DFT results

Crystal  Space group  Method  Density of states within about 0.4 eV of the Fermi level [states/eV per atom]
monoclinic RuIrCu3Al5  Cm, no. 8  r²SCAN+SOC  0.310